Calculated properties

Calculations on Al1 O1 Sc3 (space group No. 221) with hybrid DFT (HSE06) yield a density of electronic states g(E) within roughly 0.4 eV on either side of the Fermi level of 0.556 states/eV per atom.

Calculations on the neutral point defect Cu_Au (next to 3 Au) in Au3 Cu1 La2 (space group No. 25) (24-atom cell) with optB88-vdW yield a density of electronic states g(E) within roughly 0.4 eV on either side of the Fermi level of 0.703 states/eV per atom.

Calculations on Cd substituting for Au (next to 4 Ag, 2 Au and 6 Zn) in Au5Ag2Zn5 (space group C2/m) (1 in 15) with r²SCAN+SOC yield a density of electronic states g(E) within roughly 0.4 eV on either side of the Fermi level of 0.265 states/eV per atom.

Calculations on Al3 Mg3 Zn1 (space group No. 176) with r²SCAN+SOC (remark: doubtful) yield a density of electronic states g(E) within roughly 0.4 eV on either side of the Fermi level of 0.350 states/eV per atom.

Calculations on the point defect As_S (site 1 of 2) in 4Hb-TaS2 (1 in 24) with DFT (r2SCAN) yield a density of electronic states g(E) within roughly 0.4 eV on either side of the Fermi level of 0.491 states/eV per atom.

Calculations on the point defect Bi_Mn (12-fold site) in Mn4 N1 (space group No. 221) (12.5% Bi) with OFR2 yield a density of electronic states g(E) within roughly 0.4 eV on either side of the Fermi level of 1.110 states/eV per atom, a near-E_F spin polarization of 14.24 %, a net spin magnetization integrated over the cell of 11.52 μ_B and a largest local spin magnetic moment μ_spin of 3.748 μ_B.

Calculations on the point defect Mg_Zn (next to 6 Cu and 8 Zn) in Cu4 Zn3 (space group No. 139) (1 in 15) with DFT (PBEsol) yield a density of electronic states g(E) within roughly 0.4 eV on either side of the Fermi level of 0.264 states/eV per atom.

Calculations on the neutral point defect Vac_C in C2 V3 (space group No. 167) (40-atom cell) with DFT (r2SCAN) yield a density of electronic states g(E) within roughly 0.4 eV on either side of the Fermi level of 0.546 states/eV per atom.